According to LDA, manganese on the iron site in epsilon-iron monosilicide (12.5% Mn doping) has a calculated gap between the highest occupied and lowest unoccupied levels of 0.000 eV.